DFT results

At the rev-vdW-DF2 level, an ordered monolayer of the thiol C12H26S (R-SH → RS* + ½ H2, R = dodecyl) on pristine Cu(100) (molecules packed at 5.26 per nm², 2 to a cell) (remark: this kind of calculation missed its lab check; without the metal adatoms that real thiolates bind; such changes were mostly too negative) shows a change in work function after coating (Δφ) of -1.83 eV.
According to optB88-vdW on rev-vdW-DF2 geometries, an ordered monolayer of the thiol C18H38S (R-SH → RS* + ½ H2, R = octadecyl) on bare Mo(110) (4.09 molecules per nm², 2 per cell) (remark: this kind of calculation missed its lab check; such changes were mostly too negative; noisy by about 0.05 eV) has a change in work function after coating (Δφ) of -1.93 eV.
At the optB88-vdW on rev-vdW-DF2 geometries level, an ordered monolayer of the alkene C14H25F3 (Si-H* + R-CH=CH2 → Si-CH2CH2R*, R = 12,12,12-trifluorododecyl) on H–Si(111) (one H on each surface Si) (molecules packed at 3.91 per nm², 2 to a cell) (remark: this kind of calculation missed its lab check; such changes were mostly too negative) shows a WF shift vs. uncoated substrate (flat-band vacuum-level step) of 0.37 eV.
According to optB88-vdW on rev-vdW-DF2 geometries, an ordered monolayer of the carboxylic acid C19H38O2 (R-COOH → RCOO* + H*, R = octadecyl, H* on a surface anion) on clean (0001) facet of α-phase Al2O3 (molecules packed at 5.11 per nm², 1 to a cell) (remark: this kind of calculation missed its lab check; such changes were mostly too negative) has a WF shift vs. uncoated substrate (flat-band vacuum-level step) of -0.44 eV.
At the BEEF-vdW on rev-vdW-DF2 geometries level, an ordered monolayer of the thiol C8H18S (R-SH → RS* + H*, R = octyl, H* on a surface anion) on bare rutile TiO2(110) (molecules packed at 2.61 per nm², 1 to a cell) (remark: this kind of calculation missed its lab check; sensitive to the slab's thickness; such changes were mostly too negative) shows a WF shift vs. uncoated substrate (flat-band vacuum-level step) of -0.67 eV.
At the optB88-vdW on rev-vdW-DF2 geometries level, an ordered monolayer of the thiol C6H6S (R-SH → RS* + ½ H2, R = phenyl) on unmodified TiN (100) surface (molecules packed at 3.74 per nm², 1 to a cell) (remark: this kind of calculation missed its lab check; such changes were mostly too negative; noisy by about 0.05 eV) shows a change in work function after coating (Δφ) of 0.88 eV.
According to BEEF-vdW on rev-vdW-DF2 geometries, an ordered monolayer of the amine C8H19N (R-NH2 → RNH2*, R = octyl) on pristine W(110) (molecules packed at 3.54 per nm², 1 to a cell) (remark: this kind of calculation missed its lab check; such changes were mostly too negative) has a change in work function after coating (Δφ) of -2.49 eV.
At the rev-vdW-DF2 level, an ordered monolayer of the phosphonic acid C10H6F17O3P (R-PO(OH)2 → RPO3H* + ½ H2, R = 1H,1H,2H,2H-perfluorodecyl) on bare Au(111) (3.43 molecules per nm², 1 per cell) (remark: this kind of calculation missed its lab check; such changes were mostly too negative; without the herringbone reconstruction) shows a change in work function after coating (Δφ) of 0.85 eV.
According to optB88-vdW on rev-vdW-DF2 geometries, an ordered monolayer of the thiol C10H5F17S (R-SH → RS* + ½ H2, R = 1H,1H,2H,2H-perfluorodecyl) on pristine Ru(0001) (molecules packed at 2.27 per nm², 1 to a cell) (remark: this kind of calculation missed its lab check; such changes were mostly too negative; noisy by about 0.05 eV) has a change in work function after coating (Δφ) of -0.33 eV.
At the r2SCAN+rVV10 on rev-vdW-DF2 geometries level, an ordered monolayer of the carboxylic acid C13H10O2 (R-COOH → RCOO* + H*, R = biphenyl-4-yl, H* on a surface anion) on bare m-WO3(001) surface (molecules packed at 3.69 per nm², 2 to a cell) (remark: this kind of calculation missed its lab check; such changes were mostly too negative; protons moved, so the layer isn't quite the equation's product) shows a WF shift vs. uncoated substrate (flat-band vacuum-level step) of -2.34 eV.
According to BEEF-vdW on rev-vdW-DF2 geometries, an ordered monolayer of the sulfonic acid C8H18O3S (R-SO3H → RSO3* + H*, R = octyl, H* on a surface anion) on bare monoclinic HfO2(001) (3.79 molecules per nm², 1 per cell) (remark: this kind of calculation missed its lab check; such changes were mostly too negative) has a WF shift vs. uncoated substrate (flat-band vacuum-level step) of -1.21 eV.
At the BEEF-vdW on rev-vdW-DF2 geometries level, an ordered monolayer of the aminosilane C22H49NSi (O-H* + R-SiMe2(NMe2) → O-SiMe2R* + HNMe2, R = octadecyl) on α-quartz SiO2(0001) slab with a geminal hydroxyl coverage of 9.7 OH/nm² (molecules packed at 3.25 per nm², 2 to a cell) (remark: this kind of calculation missed its lab check; such changes were mostly too negative) shows a WF shift vs. uncoated substrate (flat-band vacuum-level step) of -1.24 eV.
At the BEEF-vdW on rev-vdW-DF2 geometries level, an ordered monolayer of the thiol C12H10S (R-SH → RS* + H*, R = biphenyl-4-yl, H* on a surface anion) on bare m-ZrO2(-111) surface (molecules packed at 4.51 per nm², 2 to a cell) (remark: this kind of calculation missed its lab check; such changes were mostly too negative; protons moved, so the layer isn't quite the equation's product) shows a WF shift vs. uncoated substrate (flat-band vacuum-level step) of -0.93 eV.
According to rev-vdW-DF2, an ordered monolayer of C6H6O (R-OH → RO* + H*, R = phenyl, H* on a surface anion) on bare Cu2O(111) (3.23 molecules per nm², 1 per cell) (remark: this kind of calculation missed its lab check; such changes were mostly too negative; a non-stoichiometric surface may be more stable; includes a rearrangement of the surface) has a WF shift vs. uncoated substrate (flat-band vacuum-level step) of -0.21 eV.
At the r2SCAN+rVV10 on rev-vdW-DF2 geometries level, an ordered monolayer of the thiol C4H10S (R-SH → RS* + H*, R = butyl, H* on a surface anion) on bare rutile SnO2(110) (molecules packed at 4.66 per nm², 2 to a cell) (remark: this kind of calculation missed its lab check; sensitive to the slab's thickness; such changes were mostly too negative; the slab's gap closes, so charge may pass between its sides) shows a WF shift vs. uncoated substrate (flat-band vacuum-level step) of -2.42 eV.
According to rev-vdW-DF2, an ordered monolayer of the silanetriol C6H8O3Si (O-H* + R-Si(OH)3 → O-Si(OH)2R* + H2O, R = phenyl) on OH/NH-terminated β-Si3N4(0001) (6.0 and 6.0 nm⁻², respectively) (molecules packed at 2 per nm², 1 to a cell) (remark: this kind of calculation missed its lab check; such changes were mostly too negative; the silanes aren't cross-linked) has a WF shift vs. uncoated substrate (flat-band vacuum-level step) of -2.02 eV.
At the rev-vdW-DF2 level, an ordered monolayer of the thiol C12H26S (R-SH → RS* + ½ H2, R = dodecyl) on pristine Ta(110) (molecules packed at 4.35 per nm², 1 to a cell) (remark: this kind of calculation missed its lab check; such changes were mostly too negative) shows a change in work function after coating (Δφ) of -2.42 eV.
At the BEEF-vdW on rev-vdW-DF2 geometries level, an ordered monolayer of the amine C8H19N (R-NH2 → RNH2*, R = octyl) on pristine Co(0001) (molecules packed at 4.76 per nm², 1 to a cell) (remark: this kind of calculation missed its lab check; such changes were mostly too negative) shows a change in work function after coating (Δφ) of -2.90 eV.
According to rev-vdW-DF2, an ordered monolayer of the thiol C12H26S (R-SH → RS* + H*, R = dodecyl, H* on a surface anion) on unmodified AlN (10-10) surface (molecules packed at 3.24 per nm², 1 to a cell) (remark: this kind of calculation missed its lab check; such changes were mostly too negative) has a WF shift vs. uncoated substrate (flat-band vacuum-level step) of -0.89 eV.
At the BEEF-vdW on rev-vdW-DF2 geometries level, an ordered monolayer of the phosphonic acid C10H6F17O3P (R-PO(OH)2 → RPO3H* + ½ H2, R = 1H,1H,2H,2H-perfluorodecyl) on bare Ag(111) (2.32 molecules per nm², 1 per cell) (remark: this kind of calculation missed its lab check; such changes were mostly too negative) shows a change in work function after coating (Δφ) of 0.94 eV.
At the BEEF-vdW on rev-vdW-DF2 geometries level, an ordered monolayer of the silanetriol C12H28O3Si (O-H* + R-Si(OH)3 → O-Si(OH)2R* + H2O, R = dodecyl) on 4H-SiC(0001), with one OH on each top Si atom (molecules packed at 4.07 per nm², 1 to a cell) (remark: this kind of calculation missed its lab check; on the hexagonally stacked one of this polytype's two terraces; such changes were mostly too negative; the silanes aren't cross-linked) shows a WF shift vs. uncoated substrate (flat-band vacuum-level step) of 0.38 eV.
At the r2SCAN+rVV10 on rev-vdW-DF2 geometries level, an ordered monolayer of the thiol C8H18S (R-SH → RS* + H*, R = octyl, H* on a surface anion) on bare wurtzite ZnO(10-10) (3.98 molecules per nm², 2 per cell) (remark: this kind of calculation missed its lab check; such changes were mostly too negative) shows a WF shift vs. uncoated substrate (flat-band vacuum-level step) of -0.68 eV.